| crystal | system | theory | Wiberg bond index (WBI) for the Si-N bond to the departing group | intrinsic atomic orbital (IAO) charge on the Si center [e] | net atomic charge of the leaving N from IAO population analysis [e] | Si-O WBO (newly formed bond) |
|---|---|---|---|---|---|---|
| 2nd Si-N hydrolysis intermediate (Si nitride model cluster: Si(NH2)3-NHSiH3, assisting species: H3PO4, solvent: water) | 3 further explicit waters, etchant at 1 mol/L, associative path; at this point: adduct | ωB97M-V/SMD//B3LYP-D4 | 0.80 | 1.74 | -1.18 | 0.41 |